DFT results

DFT (r2SCAN) gives a neutral tungsten vacancy (V_W) (site 3 of 6) in ZrTaW14 (space group Cmmm) (32 atoms per supercell) an average DOS within approximately ±0.4 eV of the Fermi level of 0.486 states/eV per atom.